Y2Mo1.5Mn0.5O7 (space group Fd-3m, no. 227), chemically disordered alloy; r²SCAN+U; volume: 12.2 Å³/atom
(101) ZnGa2GeN4 surface (space group I-42m, no. 121), terminated by half a plane of Zn over N, from the bulk band edges; DFT-HSE06; electron affinity: 3.46 eV
ZrCuSiAs-type LaZnAsO (space group P4/nmm), Li on Zn's site; DFT-HSE06; transition level above valence band (0/-1): 0.01 eV; transition level below conduction band (0/-1): 1.29 eV
cubic ZrC, dilute solid solution of silicon; DFT-r2SCAN (remark: it replaces C); heat of solution at saturation: 2.59 eV; change of volume: 11.9 Å³ per solute atom; strongest binding with a neighbouring vacancy: 0.08 eV
MgAl2SiN4 (space group I-42m, no. 121), point defect Ni_{Mg}; r²SCAN with HSE06 band edges; transition level above valence band (+2/+1): 0.09 eV; transition level below conduction band (+2/+1): 4.39 eV; transition level above valence band (+1/0): 1.54 eV; transition level below conduction band (+1/0): 2.95 eV; transition level above valence band (0/-1): 3.60 eV; transition level below conduction band (0/-1): 0.88 eV
spurrite (Ca5Si2O8(CO3)), (100) surface plane, terminated by half a plane of Ca over O, O, C, 2 O, O, Ca, Si, Ca, 2 O, 2 O, Ca, Si, Ca, O, 2 O, C, O, O, 2 Ca and O, from the bulk band edges; DFT-r2SCAN; electron affinity: -1.09 eV
neptunium selenide Np2Se5 (space group P4_2/nmc, no. 137), (100) surface plane, terminated by Se over Np2Se3; DFT-r2SCAN; work function: 5.19 eV
Rh (space group Fm-3m), (111) surface, ending in Rh over Rh; DFT-r2SCAN; tensile surface stress averaged over directions: 2.8 N/m
C10H10CoN4O4 (space group P2_1/c, no. 14); r²SCAN+rVV10; exfoliation energy: 20.0 meV/Å²; exfoliation energy: 26 meV/atom; layer ionisation energy: 3.90 eV; layer electron affinity: 2.21 eV
Al1.958Dy0.042O3 (space group R-3c), random alloy; DFT-r2SCAN; formation energy: -3.30 eV/atom
CdGaAsS (space group R3m, no. 160), point defect O_{As}; DFT-HSE06 (remark: further charges may be stable); transition level above valence band (+1/-1): 1.33 eV; transition level below conduction band (+1/-1): 0.06 eV
C16H16O5S (space group P-1, no. 2), point defect Vac_{H}, lattice site 2i, frac. coords [0.14, 0.72, 0.47]; r²SCAN+rVV10 with HSE06 band edges (remark: From another starting structure this defect rearranged the whole cell, so a lower form exists, its energies are upper limits, and its levels may be wrong); zero phonon line (electron capture at charge +1): 2.21 eV; relaxation energy (electron capture at charge +1): 0.61 eV; mean phonon energy (electron capture at charge +1): 106 meV; classical barrier to nonradiative capture (electron capture at charge +1): 1.04 eV; emission peak if radiative (electron capture at charge +1): 1.60 eV; emission width at 300 K (electron capture at charge +1): 0.61 eV